Simulation summary

DD-RSH-CAM predicts that Si substituting for Zn in zinc blende ZnS [F-43m] has a nearest-neighbour Si–S distance, charge state +2 of 2.14 angstrom, a displacement of Si from the lattice site in charge state +2 of 0.02 angstrom, a nearest-neighbour Si–S distance, charge state 0 of 2.26 angstrom, a displacement of Si from the lattice site in charge state 0 of 1.39 angstrom, a nearest-neighbour Si–S distance, charge state -1 of 2.38 angstrom and a displacement of Si from the lattice site in charge state -1 of 1.03 angstrom.